Computed values

Task: estimate the PBEsol result for N4Zr3 (R-3m, no. 166) (-0.8% isotropic strain within the (0001) plane).
Answer: elastic strain energy 2.280 meV atom⁻¹ and average of the two in-plane principal stresses (tension taken as positive) -3.758 GPa

Task: estimate the PET-OMat-S (machine-learned potential) result for D019 Fe3Ga (P6_3/mmc, no. 194) (-0.8% isotropic strain within the (10-10) plane).
Answer: elastic strain energy 1.041 meV atom⁻¹ and average of the two in-plane principal stresses (tension taken as positive) -1.769 GPa

Q: What does PBEsol give for Al2O6Sr3 (I4/mmm, no. 139) (+0.8% isotropic strain within the (001) plane)?
A: The elastic strain energy is 1.414 meV atom⁻¹ and the average of the two in-plane principal stresses (tension taken as positive) is 2.413 GPa.

Q: What does r2SCAN+SOC give for As2CsMg4P (P4/mmm, no. 123) (+2% isotropic strain within the (100) plane)?
A: The elastic strain energy is 4.620 meV atom⁻¹ and the average of the two in-plane principal stresses (tension taken as positive) is 1.353 GPa.

Task: estimate the r2SCAN result for BeSTe2Zn2 (P6_3mc, no. 186) (-1.5% isotropic strain within the (11-20) plane).
Answer: elastic strain energy 4.123 meV atom⁻¹ and average of the two in-plane principal stresses (tension taken as positive) -1.880 GPa

Task: estimate the PET-OMat-S (machine-learned potential) result for Al2BP3 (I-4m2, no. 119) (shear strain of +4.5% between the [001] and [110] directions).
Answer: elastic strain energy 7.790 meV atom⁻¹ and τ 3.111 GPa

Q: What does r2SCAN give for SnGeSe4 (C2) (-2% uniaxial strain along [100])?
A: The elastic strain energy is 0.492 meV atom⁻¹ and the uniaxial stress (+ tensile, − compressive) is -0.245 GPa.

Q: What does PBEsol give for Al2BiLaO6 (Imm2, no. 44) (+3% uniaxial deformation along [100], cell otherwise fixed)?
A: The elastic strain energy is 10.04 meV atom⁻¹ and the uniaxial stress (+ tensile, − compressive) is 9.552 GPa.

Task: estimate the PBEsol result for MgO4Zn3 (Cmmm, no. 65) (-2.4% [100] uniaxial strain).
Answer: elastic strain energy 4.185 meV atom⁻¹ and uniaxial stress (+ tensile, − compressive) -5.420 GPa

Q: What does mBEEF give for Cl5Cs2ISn2 (Amm2, no. 38) (+1% isotropic strain within the (001) plane)?
A: The elastic strain energy is 0.962 meV atom⁻¹ and the average of the two in-plane principal stresses (tension taken as positive) is 0.486 GPa.

Task: estimate the LAK result for LiSnAs (R-3m) (-1% biaxial strain in the (10-10) plane).
Answer: elastic strain energy 0.758 meV atom⁻¹ and average of the two in-plane principal stresses (tension taken as positive) -0.502 GPa

Task: estimate the PET-MAD-S 1.6 (machine-learned potential) result for Ge7C (Amm2) (+1.6% biaxial strain in the (001) plane).
Answer: elastic strain energy 4.094 meV atom⁻¹ and average of the two in-plane principal stresses (tension taken as positive) 2.026 GPa

Task: estimate the BEEF-vdW result for tetradymite (Bi2STe2) (shear strain of +3.6% between the [11-20] and [0001] directions).
Answer: elastic strain energy 1.027 meV atom⁻¹ and τ 0.270 GPa

Task: estimate the PBEsol result for Mg3O4Zn (Pmmm, no. 47) (-3% [010] uniaxial strain).
Answer: elastic strain energy 7.056 meV atom⁻¹ and uniaxial stress (+ tensile, − compressive) -8.016 GPa

Q: What does LDA give for AlGaP2 (P3m1, no. 156) (+3% [11-20] uniaxial strain)?
A: The elastic strain energy is 7.113 meV atom⁻¹ and the uniaxial stress (+ tensile, − compressive) is 3.783 GPa.

Task: estimate the GFN1-xTB (tight binding) result for MoS3Se5W3 (P3m1, no. 156) (-1% isotropic strain within the (0001) plane) (remark: doubtful: it relaxed to a cell whose proportions differ from the given one's by over 8%).
Answer: elastic strain energy 2.325 meV atom⁻¹ and average of the two in-plane principal stresses (tension taken as positive) -2.095 GPa

Q: What does PET-OMat-S (machine-learned potential) give for NaO2Tb (I4_1/amd, no. 141) (ε_biax = +1% in the (001) plane, all other strains zero)?
A: The elastic strain energy is 2.543 meV atom⁻¹ and the average of the two in-plane principal stresses (tension taken as positive) is 2.800 GPa.

Q: What does PBEsol give for Cu2O2Sr (I4_1/amd, no. 141) (-2% [001] uniaxial strain)?
A: The elastic strain energy is 2.633 meV atom⁻¹ and the uniaxial stress (+ tensile, − compressive) is -2.951 GPa.

Q: What does r2SCAN+rVV10 give for BrNTi (R-3m, no. 166) (-3% [11-20] uniaxial strain)?
A: The elastic strain energy is 6.907 meV atom⁻¹ and the uniaxial stress (+ tensile, − compressive) is -4.653 GPa.

Task: estimate the PBEsol result for F6Li2Ti (P-31m, no. 162) (shear strain of +1.12% between the [0001] and [1-100] directions).
Answer: elastic strain energy 0.170 meV atom⁻¹ and τ 0.479 GPa

Task: estimate the PET-OMAD-S (machine-learned potential) result for GeSeSnTe (R3m, no. 160) (ε_biax = +3% in the (0001) plane, all other strains zero).
Answer: elastic strain energy 14.44 meV atom⁻¹ and average of the two in-plane principal stresses (tension taken as positive) 2.740 GPa

Q: What does SevenNet-0 (machine-learned potential) give for Hf3O8Ti (C2/m, no. 12) (-2.4% isotropic strain within the (001) plane)?
A: The elastic strain energy is 12.19 meV atom⁻¹ and the average of the two in-plane principal stresses (tension taken as positive) is -6.654 GPa.

Task: estimate the WC result for beta-HgS (+3% isotropic strain within the (001) plane).
Answer: elastic strain energy 5.947 meV atom⁻¹ and average of the two in-plane principal stresses (tension taken as positive) 1.215 GPa

Q: What does r2SCAN give for InNaSe2 (P-3m1, no. 164) (-2% isotropic strain within the (0001) plane)?
A: The elastic strain energy is 7.380 meV atom⁻¹ and the average of the two in-plane principal stresses (tension taken as positive) is -2.522 GPa.

Q: What does r2SCAN give for Ag2S3Sc2Se (C2, no. 5) (-2% isotropic strain within the (001) plane)?
A: The elastic strain energy is 2.727 meV atom⁻¹ and the average of the two in-plane principal stresses (tension taken as positive) is -0.856 GPa.

Q: What does optB88-vdW give for GaInSeTe (P3m1, no. 156) (-1% isotropic strain within the (0001) plane)?
A: The elastic strain energy is 1.468 meV atom⁻¹ and the average of the two in-plane principal stresses (tension taken as positive) is -0.752 GPa.

Q: What does rVV10 give for Mo3Se8W (P-6m2, no. 187) (+1.5% [11-20] uniaxial strain)?
A: The elastic strain energy is 2.184 meV atom⁻¹ and the uniaxial stress (+ tensile, − compressive) is 2.146 GPa.

Task: estimate the PET-MAD-S 1.6 (machine-learned potential) result for NaCl-type GaTe (+0.75% isotropic strain within the (001) plane).
Answer: elastic strain energy 0.860 meV atom⁻¹ and average of the two in-plane principal stresses (tension taken as positive) 0.750 GPa

Task: estimate the PET-OMat-S+D3(BJ) (machine-learned potential) result for K2PbSe2O8 (R-3m) (-0.8% biaxial strain in the (11-20) plane).
Answer: elastic strain energy 0.513 meV atom⁻¹ and average of the two in-plane principal stresses (tension taken as positive) -0.671 GPa

Q: What does PBEsol give for Al3GaMo4Zr4 (Amm2, no. 38) (-1.2% isotropic strain within the (001) plane) (remark: doubtful)?
A: The elastic strain energy is 4.897 meV atom⁻¹.

Q: What does PET-MAD-S 1.6 (machine-learned potential) give for bcc Ta (shear strain of +4.5% between the [110] and [001] directions)?
A: The elastic strain energy is 5.209 meV atom⁻¹ and the τ is 2.174 GPa.

Q: What does GFN1-xTB (tight binding) give for Rh (P63/mmc) (+2% biaxial strain in the (0001) plane, other dimensions held)?
A: The elastic strain energy is 16.81 meV atom⁻¹ and the average of the two in-plane principal stresses (tension taken as positive) is 7.368 GPa.